1. AgLi₂AsS₄ [I-42m]: r2SCAN meta-GGA static dielectric constant ε0 8